Simulation summary

hexagonal Pr7 Pt3 (P6₃mc) by r2SCAN (remark: 4f moments left out) => magnetic moment 0.0 μB per atom